Simulation summary

According to r2SCAN+rVV10//rev-vdW-DF2, N2H4* + F* → NH2NH* + HF* over Mo(321) at an F precoverage of 10.8 per nm² (slab area 1.11 × 10⁻¹⁴ cm² per cell) (remark: the same calculation in rev-vdW-DF2 missed its lab check on clean surfaces' barriers) has an E_a of the reverse step, with the products adsorbed apart as the reference of 0.48 eV.
According to RPBE//rev-vdW-DF2, the reaction SiH3CH3* → CH3* + SiH3* on Ni-terminated δ-Ni2Si(100) (axes b < a < c) precovered with 7.6 CH3 per nm² (slab area 1.05 × 10⁻¹⁴ cm² per cell) (remark: the layer rearranges into a higher form than its reference, and a lower one may exist; the search may have missed a lower arrangement of the layer; only an estimate, as no saddle converged) has an E_a of the reverse step, with the products adsorbed apart as the reference of 0.86 eV and an apparent activation barrier, referenced to the gas-phase reactant of 3.63 eV.
According to optB88-vdW//rev-vdW-DF2, the reaction SiH3CH3* → CH3* + SiH3* on Si-terminated TaSi2(10-12) precovered with 3.9 N(CH3)2 per nm² (1.53 nm² cell) (remark: the same calculation in rev-vdW-DF2 missed its lab check on clean surfaces' barriers; the surface itself rearranges; the layer rearranges into a higher form than its reference, and a lower one may exist; only an estimate, as no saddle converged) has an E_a of the reverse step, with the products adsorbed apart as the reference of 2.30 eV.
At the r2SCAN+rVV10//rev-vdW-DF2 level, Cl elimination from adsorbed SiH2Cl2 to adsorbed SiH2Cl on Si-terminated PtSi(011) (lattice axes b < a < c) carrying 17.7 Pt/nm² (slab area 1.58 × 10⁻¹⁴ cm² per cell) (remark: the same calculation in rev-vdW-DF2 missed its lab check on clean surfaces' barriers; an adsorbed state may be short-lived; the path may rise further; only an estimate, as no saddle converged; further bonds break past the saddle) shows an E_a of the reverse step, with the products adsorbed apart as the reference of 0.98 eV.
According to RPBE//rev-vdW-DF2, H elimination from adsorbed SiH3Cl to adsorbed SiH2Cl on Si-terminated IrSi(011) (lattice axes b < a < c) carrying 8.9 Cl/nm² (slab area 1.57 × 10⁻¹⁴ cm² per cell) (remark: the layer rearranges into a higher form than its reference, and a lower one may exist; the saddle has no imaginary mode on a rigid slab; DFT didn't follow the whole path) has an E_a of the reverse step, with the products adsorbed apart as the reference of 1.48 eV.
At the r2SCAN+rVV10//rev-vdW-DF2 level, the transfer of one chlorine atom from SiH3Cl* to the surface, leaving SiH3*, on CoSi(100) (Co/Si-terminated, 4.3 preadsorbed PF3/nm²) (slab area 1.17 × 10⁻¹⁴ cm² per cell) (remark: the same calculation in rev-vdW-DF2 missed its lab check on clean surfaces' barriers; the slab's lower magnetic state isn't used) shows an E_a of the reverse step, with the products adsorbed apart as the reference of 1.06 eV, an apparent activation barrier, referenced to the gas-phase reactant of -0.61 eV and a ΔΔE_TS (covered − clean, each vs. gas phase) of 0.73 eV.
According to r2SCAN+rVV10//rev-vdW-DF2, the reaction O3* → O2* + O* on Rh(111) precovered with 9.9 O per nm² (1.01 nm² cell) (remark: the same calculation in rev-vdW-DF2 missed its lab check on clean surfaces' barriers; the layer rearranges into a higher form than its reference, and a lower one may exist; the saddle has no imaginary mode on a rigid slab; the search may have missed a lower arrangement of the layer; the slab's lower magnetic state isn't used) has an E_a of the reverse step, with the products adsorbed apart as the reference of 2.21 eV.